Calculated properties

According to r2SCAN-D4/SMD//B3LYP-D4, OH⁻-mediated Si–Ge bond scission in the SiGe model cluster SiH2(GeH3)-GeH3 in water (3 extra explicit H2O, [etchant] = 1 M, associative pathway) (remark: this method missed its lab check; no saddle was found, so a constrained structure stands in for it; in ωB97M-V/SMD it lies below a neighboring minimum, so is no barrier from that side) has a ΔG of TS2 vs. separated reactants (Si–Ge cleavage, 25 °C) of 36.3 kJ mol⁻¹.
According to LC-ωPBE-D3(BJ)/SMD//B3LYP-D4, the aqueous cleavage of the Si-N bond of Si(NH2)(OH)2-NHSiH3 (a cluster model of silicon nitride) by acid hydrolysis with H3O⁺ (3 further explicit waters, etchant at 1 mol/L, associative path) (remark: this method missed its lab check; in ωB97M-V/SMD it lies below a neighboring minimum, so is no barrier from that side) has a Gibbs free energy of the second transition state (H transfer) relative to the separated reactants at 25 °C of -8.5 kJ mol⁻¹.
According to PBE0-D3(BJ)/SMD//B3LYP-D4, hydrolysis of the Si–O bond in the SiO2 cluster model Si(OH)2F-OSi(OH)3 by H2O in aqueous solution (associative pathway in pure water, 3 extra explicit H2O) (remark: this method missed its lab check; in ωB97M-V/SMD it lies below a neighboring minimum, so is no barrier from that side) has a Gibbs free energy of the second transition state (H transfer) relative to the separated reactants at 25 °C of 37.4 kJ mol⁻¹ and a ΔG(TS3, H transfer) vs. separated reactants at 25 °C of 44.3 kJ mol⁻¹.
According to LC-ωPBE-D3(BJ)/SMD//B3LYP-D4, the aqueous oxidation of the Ge-Si bond of GeH(SiH3)F-SiH3 (a cluster model of SiGe) by HO2⁻ (3 further explicit waters, etchant at 1 mol/L, multistep oxidation) (remark: this method missed its lab check; the vibrations don't confirm a saddle) has a Gibbs energy of the second transition state relative to the separated reactants (Si-O forms and Ge-O breaks, 25 °C) of 23.9 kJ/mol.
At the ωB97M-V/C-PCM//B3LYP-D4 level, aqueous Si-Ge scission with F⁻ as the etching species (SiH3-GeH3 cluster for SiGe) (3 extra explicit H2O, [etchant] = 1 M, associative pathway) (remark: this method missed its lab check; no saddle was found, so a constrained structure stands in for it; in ωB97M-V/SMD it lies below a neighboring minimum, so is no barrier from that side) shows a ΔG of TS2 vs. separated reactants (Si–Ge cleavage, 25 °C) of 51.7 kJ mol⁻¹.
At the ωB97M-V/C-PCM//B3LYP-D4 level, aqueous-phase Si-N cleavage by HF + HCl in SiF3-NHSiH3 (SiN cluster model) (with 3 extra water molecules treated explicitly, 1 mol L⁻¹ preassembled etchant, via an associative pathway) (remark: this method missed its lab check; in ωB97M-V/SMD it lies below a neighboring minimum, so is no barrier from that side) shows a Gibbs free energy of the second transition state (H transfer) relative to the separated reactants at 25 °C of 26.6 kJ mol⁻¹.
At the LC-ωPBE-D3(BJ)/SMD//B3LYP-D4 level, the reaction SiF3-OSiH3 + HF + HCl (aq, Si-O cleavage, SiO2 cluster model) (with 3 extra water molecules treated explicitly, 1 mol L⁻¹ preassembled etchant, via an associative pathway) (remark: this method missed its lab check; in ωB97M-V/SMD it lies below a neighboring minimum, so is no barrier from that side) shows a Gibbs free energy of the second transition state (H transfer) relative to the separated reactants at 25 °C of 31.7 kJ mol⁻¹ and a ΔG(TS3, Si–O formation) vs. separated reactants at 25 °C of 34.5 kJ mol⁻¹.
At the LC-ωPBE-D3(BJ)/SMD//B3LYP-D4 level, the aqueous cleavage of the Si-P bond of SiH2(OH)-PH2 (a cluster model of phosphorus-doped silicon) by HF (3 further explicit waters, etchant at 1 mol/L, associative path) (remark: this method missed its lab check; in ωB97M-V/SMD it lies below a neighboring minimum, so is no barrier from that side) shows a G(TS2) − G(separated reactants) for Si–P bond breaking with H transfer at 25 °C of 49.5 kJ mol⁻¹.
At the LC-ωPBE-D3(BJ)/SMD//B3LYP-D4 level, Ge–Ge bond rupture on HF2⁻ attack in aqueous medium (germanium represented by the cluster Ge(GeH3)F2–GeH3) (3 extra explicit H2O, [etchant] = 1 M, associative pathway) (remark: this method missed its lab check; the vibrations don't confirm a saddle) shows a Gibbs energy of the second transition state relative to the separated reactants (Ge-F forms, Ge-Ge breaks and H transfer, 25 °C) of 151.6 kJ/mol.
At the PBE0-D3(BJ)/SMD//B3LYP-D4 level, the aqueous cleavage of the Si-O bond of SiH2(OSiH3)-OSiH3 (a cluster model of hydrogen silsesquioxane) by HF with H3O⁺ (3 further explicit waters, etchant at 1 mol/L, its parts already together, associative path) (remark: this method missed its lab check; in ωB97M-V/SMD it lies below a neighboring minimum, so is no barrier from that side) shows a G_rel of the 2nd TS (2 H transfers, T = 25 °C, zero at isolated reactants) of 57.5 kJ mol⁻¹.
At the ωB97M-V/C-PCM//B3LYP-D4 level, the aqueous oxidation of the Si-C bond of Si(OH)3-CH2SiH3 (a cluster model of SiC or SiCO) by HO2⁻ (stepwise oxidative pathway, 1 M etchant, 3 added explicit waters) (remark: this method missed its lab check; probably too high, as this functional overestimates saddles with a long O-O bond) shows a Gibbs energy of the second transition state relative to the separated reactants (C-O forms, Si-C breaks, O-O breaks and H transfer, 25 °C) of 102.8 kJ/mol.
At the r2SCAN-D4/SMD//B3LYP-D4 level, Ga–As bond scission in Ga(OH)2(H2O)-AsH2, a molecular model of GaAs, via acidic hydrolysis with H3O⁺ in water (hydrolytic pathway, 1 M etchant, 6 added explicit waters) (remark: this method missed its lab check; in ωB97M-V/SMD it lies below a neighboring minimum, so is no barrier from that side; includes the metal's uptake of water; the metal may hold too few waters) shows a ΔG of TS2 vs. separated reactants (Ga–As cleavage, 25 °C) of -8.9 kJ mol⁻¹.
At the ωB97M-V/SMD//B3LYP-D4 level, the aqueous cleavage of the Si-O bond of Si(CH(CH3)2)(OH)2-OSiH3 (a cluster model of a low-k film or a silane's monolayer) by HF (3 extra explicit H2O, [etchant] = 1 M, associative pathway) (remark: this method missed its lab check; in ωB97M-V/SMD it lies below a neighboring minimum, so is no barrier from that side) shows a Gibbs free energy of the second transition state (H transfer) relative to the separated reactants at 25 °C of 54.6 kJ mol⁻¹.
At the ωB97M-V/SMD//B3LYP-D4 level, Si nitride Si-N bond cleavage by HF + H3O⁺ (Si(NH2)3-N(SiH3)2 cluster, water as solvent) (with 3 extra water molecules treated explicitly, 1 mol L⁻¹ preassembled etchant, via an associative pathway) (remark: this method missed its lab check; in ωB97M-V/SMD it lies below a neighboring minimum, so is no barrier from that side) shows a G_rel of the 2nd TS (2 H transfers, T = 25 °C, zero at isolated reactants) of -40.5 kJ mol⁻¹ and a ΔG(TS3, H transfer) vs. separated reactants at 25 °C of -87.4 kJ mol⁻¹.
At the r2SCAN-D4/SMD//B3LYP-D4 level, Si-Ge hydrolysis aided by H2NCH2CH2NH2 (aqueous, SiGe modeled as the cluster Si(GeH3)(OH)2-GeH3) (3 extra explicit H2O, [etchant] = 1 M, associative pathway) (remark: this method missed its lab check; in ωB97M-V/SMD it lies below a neighboring minimum, so is no barrier from that side) shows a G(TS2) − G(separated reactants) for Si–Ge bond breaking with H transfer at 25 °C of 21.4 kJ mol⁻¹.
According to LC-ωPBE-D3(BJ)/SMD//B3LYP-D4, the aqueous cleavage of the Ge-Si bond of GeH(SiH3)F-SiH3 (a cluster model of SiGe) by OH⁻ (3 further explicit waters, etchant at 1 mol/L, associative path) (remark: this method missed its lab check; no saddle was found, so a constrained structure stands in for it) has a Gibbs energy of the second transition state relative to the separated reactants (Ge-O forms and Ge-Si breaks, 25 °C) of 165.7 kJ/mol.